Simulation summary

We ran r²SCAN+rVV10 on the IrO₂/o-Hf₀.₅Zr₀.₅O₂/IrO₂ stack in short circuit ((001)-oriented Pca2_1 film, O-terminated (100) electrodes) (8 cation planes thick, ordered alloy, rutile IrO2 strained to fit the film, abrupt single-domain model, polarization counted from cubic fluorite, with 1/2 O removed and 1/2 F added for each outermost cation at its top interface, polarized toward the top interface, at the interface that the polarization points toward) (remark: not checked against measurements; an electrode reconstructed; the film became distorted at an interface; the film reconstructed here) and found that its areal density of contacts from the film's O to the electrode's Ir is 3.8 per nm², its shortest length of contacts from the film's O to the electrode's Ir is 2.03 Å, its mean length of contacts from the film's O to the electrode's Ir is 2.04 Å, its areal density of contacts from the film's Hf to the electrode's O is 6.3 per nm², its shortest length of contacts from the film's Hf to the electrode's O is 2.07 Å and its mean length of contacts from the film's Hf to the electrode's O is 2.12 Å.
We ran r²SCAN+rVV10 on an O-terminated IrO₂(100) / HfO₂ (001) (monoclinic, space group P21/c) / O-terminated IrO₂(100) capacitor with shorted electrodes (8 cation planes thick, clamped to the polar phase's lattice, twofold axis a along the polar phase's long axis, rutile IrO2 strained to fit the film, abrupt single-domain model, at the wider of its two interfaces) (remark: not checked against measurements; the electrode is strained by up to 5.1%; an electrode reconstructed; the film reconstructed here) and found that its areal density of contacts from the film's O to the electrode's Ir is 7.6 per nm², its shortest length of contacts from the film's O to the electrode's Ir is 1.96 Å, its mean length of contacts from the film's O to the electrode's Ir is 2.04 Å, its areal density of contacts from the film's Hf to the electrode's O is 10.2 per nm², its shortest length of contacts from the film's Hf to the electrode's O is 2.07 Å and its mean length of contacts from the film's Hf to the electrode's O is 2.24 Å.
When a metal-ferroelectric-metal stack of (111)-oriented Pca2_1 Hf₀.₅Zr₀.₅O₂ and Ir(111) electrodes at zero bias (6 cation planes thick, ordered alloy, fcc Ir strained to fit the film, abrupt single-domain model, polarization counted from cubic fluorite, with 1/2 H added for each outermost cation at its top interface, polarized away from the top interface, at the interface that the polarization points toward) is calculated with r²SCAN+rVV10 (remark: not checked against measurements), the areal density of contacts from the film's O to the electrode's Ir is 6.6 per nm², the shortest length of contacts from the film's O to the electrode's Ir is 2.03 Å, the mean length of contacts from the film's O to the electrode's Ir is 2.09 Å, the areal density of contacts from the film's Zr to the electrode's Ir is 15.5 per nm², the shortest length of contacts from the film's Zr to the electrode's Ir is 2.87 Å and the mean length of contacts from the film's Zr to the electrode's Ir is 3.32 Å.